First-principles data

crystal  theory  remark  result
crystal of GaN with magnesium doping of 10^16.5 per cm³, thermally annealed at 800 °C following 1400 °C growth at anion share 1 under hydrogen at 10^0 bar  Ours   (r2SCAN)  hydrogen from H2 or its compound with the anion, whichever gives it the lower chemical potential  Fermi level position at room temperature 0.230 eV
crystal of GeO2 with gallium doping of 10^15.1 per cm³, thermally annealed at 950 °C following 950 °C growth at anion share 1 under hydrogen at 10^0 bar  Ours   (r2SCAN)  hydrogen from H2 or its compound with the anion, whichever gives it the lower chemical potential  Fermi level position at room temperature 0.269 eV; acceptor level E_A 0.112 eV; supersaturation of the dopant -2.18 eV
(Li, F)-codoped ZnO (10^18.1 and 10^17.9 cm⁻³, respectively) grown at 1000 °C with anion share 0.9 under a hydrogen partial pressure of 10^0 bar and post-annealed at 900 °C  Ours   (r2SCAN)  hydrogen from H2 or its compound with the anion, whichever gives it the lower chemical potential  Fermi level position at room temperature 0.250 eV; acceptor level E_A 0.234 eV; decimal logarithm of the compensation charge density in cm⁻³ 17.81; log10 of the solubility limit in cm⁻³ 20.82; supersaturation of the dopant -0.123 eV